DFT results

Task: estimate the r²SCAN+rVV10 result for BrCl₃K in P1.
Answer: theoretical least direct gap 2.64 eV

Task: estimate the r²SCAN result for Ga₂In₅Mg in I4/mmm.
Answer: quadrupole coupling size (Ga) 4.35 MHz and highest NQR line (Ga) 2.18 MHz

Q: What does r²SCAN give for CaO₁₂Ru₃ in R3c?
A: The log moment slope with log volume is 0.06 and the hydrostatic bulk modulus is 6.5 GPa.

Task: estimate the r²SCAN+U+rVV10 result for BeCrF₆Sn in P1.
Answer: magnetic moment 0.44 μB/atom

Q: What does r²SCAN shifted to the HSE06 gap give for CaSiAs2 in I-42d?
A: The refractive index at long wavelengths is 3.06, the electronic permittivity is 9.37, the refractive index at 589 nm is 3.52, the birefringence at long wavelengths is 0.197, the birefringence at 589 nm is 0.160 and the onset of direct absorption at 1 per μm is 2.37 eV.

Q: What does r²SCAN give for Ge₂Li₄N₆Sr₃ in C2/m?
A: The distance to the next valence band is 0.10 eV.

Q: What does r²SCAN give for Ga₂Ir₄MgSc in P4/mmm?
A: The reflectance (450 nm) is 51 %, the reflectance (550 nm) is 51 %, the reflectance (633 nm) is 46 % and the reflectance (650 nm) is 46 %.

Q: What does r²SCAN give for Al₄HfTa in F4̄3m (remark: metallic, and in good metals electrons carry most of the heat)?
A: The electronic thermal conductivity by Wiedemann Franz at 300 K is 40 W/(m K), the bulk over shear modulus is 1.39, the longitudinal sound speed is 5.95 km/s, the transverse sound speed is 3.61 km/s, the mean sound speed is 3.99 km/s, the Debye temperature is 468 K and the minimum lattice thermal conductivity is 1.1 W/(m K).

Task: estimate the r²SCAN+rVV10 result for As₃GeLa₆S₂ in C2/m.
Answer: electrons per atom (filled shells, La 5d) 1.9, electrons per atom (filled shells, La 4f) 0.2, band centre from the Fermi level (filled shells, La 4f) -2.00 eV, electrons per atom (filled shells, Ge 4s) 1.4, band centre from the Fermi level (filled shells, Ge 4s) -7.40 eV and electrons per atom (filled shells, Ge 4p) 3.0

Task: estimate the r²SCAN result for Hf4CN3 in R-3m.
Answer: reflectance (450 nm) 31 %, reflectance (550 nm) 83 %, reflectance (633 nm) 92 % and reflectance (650 nm) 92 %

Task: estimate the r²SCAN result for Ge₂NRu₂Sr₂ in C2/m.
Answer: nearest neighbours (Ru–N) 1.86 Å, nearest neighbours (Ru–Ge) 2.46 Å and nearest neighbours (Sr–N) 2.80 Å

Q: What does r²SCAN give for CrN₃Sr₂ in Cmcm?
A: The bulk modulus is 98 GPa.